Task: estimate the PBEsol+DMFT result for TiVO4 (titanium vanadium oxide) (Pmc2_1).
Answer: highest long-lived on-site d-electron moment in the paramagnetic (PM) phase 0.961 μ_B and maximum instantaneous local moment of a d shell 1.581 μ_B

Task: estimate the PBEsol+DMFT result for Co3Si (cobalt silicide) (P6_3/mmc).
Answer: highest long-lived on-site d-electron moment in the paramagnetic (PM) phase 0.267 μ_B and maximum instantaneous local moment of a d shell 1.435 μ_B